First-principles data

silicon carbide (SiC) [#186], Si on C's site at the single Shockley stacking fault (3,1) on (0001), polytype 4H, Zhdanov sequence running towards the Si face, q = 0, referenced to its cubic (k) site in the bulk
functional: r2SCAN (VASP)
remark: not checked against measurements
site energy ΔE in a cubic stacking environment, 0.9 Å from the centre of the planar defect towards the cation-terminated face: 0.007 eV
site energy E_site in cubic (ABC) stacking at a distance of 1.6 Å from the central plane of the fault in the anion-face direction: 0.025 eV
segregation energy in a hexagonally stacked layer 3.5 Å from the fault centre towards the cation face: 0.019 eV
E_site (hexagonal stacking, 4.1 Å from the fault midplane toward the anion face): 0.036 eV
E_site (hexagonal stacking, 14.2 Å from the fault midplane toward the anion face): 0.041 eV

Y-doped rocksalt Al₀.₆₇Sc₀.₃₃N with 4.17% of the cation sites substituted, zero stress, one Al₃₀Sc₁₆Y₂N₄₈ special quasirandom structure (SQS)
functional: HSE06 on r2SCAN+rVV10 geometries
remark: not checked against measurements
VBO vs. wurtzite phase, anion-site alignment: 1.18 eV
CBM offset from the wurtzite phase with alignment at the anions: -1.04 eV

OH-terminated m-ZrO₂(1̄11) (4.5 bridging OH nm⁻²), surface Zr atom (bonded to 6 O, and to Cl of the adsorbate; 1.2 Å below the adsorbate-free surface's top heavy atom) beside reacted SiH2Cl2 (split into SiH2 (on O) and 2 × Cl (on Zr)), adsorption density 0.75 nm⁻²
functional: PBEsol ΔSCF on r2SCAN+rVV10 geometries
remark: its lab check passed, but had no case like this; its calibration, in a metal, may not carry over; other products may be lower; less sure for a transition metal in a compound
binding energy E_b of the zirconium 3d5/2 level with respect to the vacuum level of the surface without adsorbates (calibrated to one measured line): 185.95 eV

InGaZnO₄ in a low-density amorphous state at 5.53 g/cm³, O atom (neighbours Ga at 1.83 Å (which has 4 O), Zn at 2.02 Å (4 O), In at 2.11 Å (5 O); 2.98 Å from the defect) at interstitial H (charge -1; as H on metal; nearest metals Ga at 1.5 Å, Ga at 2.5 Å, Zn at 2.8 Å, Ga at 3.3 Å and Ga at 3.4 Å)
functional: r2SCAN meta-GGA
remark: such values missed their lab check; a learned potential made the glass; usually not the lowest form at this charge; includes a lasting rearrangement of the glass
¹⁷O quadrupole coupling constant (C_Q): 2.76 MHz
EFG tensor asymmetry: 0.43

dimerized (100) face of Si₀.₅Ge₀.₅ (2×1 reconstruction, every dimer atom singly H-terminated), reaction Ge-H* + Hf(NMe2)4 → Ge-Hf(NMe2)3* + HNMe2 (Hf(NMe2)4 = tetrakis(dimethylamido)hafnium), 1.22 nm² periodic slab model
functional: optB88-vdW//r2SCAN+rVV10
remark: r2SCAN+rVV10 missed its lab check on barriers; one random arrangement of the alloy
reaction barrier from the adsorbed state: 0.29 eV
TS energy relative to separated reactants: -0.58 eV

CuAl2 [I4/mcm], randomly placed Cu atoms on Al sites, 2.9 per 100 lattice sites, or 4% of the Al sites
functional: DFT (PBEsol)
typical Cu–Cu NN distance: 2.39 angstrom
typical shortest Cu–Al distance for each Cu atom: 2.54 angstrom
typical Al–Al NN distance: 2.70 angstrom

MoO2 adsorbed on Mo/Si-terminated tetragonal MoSi2(110)
functional: r2SCAN+rVV10//rev-vdW-DF2
remark: the same calculation in rev-vdW-DF2 missed its lab check on binding energies
G_ads (harmonic), 10 Pa, 200 °C: -4.15 eV
G_ads (harmonic), 10 Pa, 300 °C: -3.87 eV
G_ads (harmonic), 10 Pa, 400 °C: -3.59 eV

thermal ALD of Ru on Ru(0001) from Ru(acac)2(CO)2, then H2O, doses: 10 Pa for 2 s then 100 Pa for 10 s, with 5 s purges, acac: acetylacetonate
functional: a mean-field microkinetic model on optB88-vdW//rev-vdW-DF2 (worse than guessing on published processes)
remark: this model missed its lab check; the model has no sink for the precursor's carbon, so any that stays limits growth
lower limit of the ALD temperature window (scanned from 50 to 400 °C): 300 °C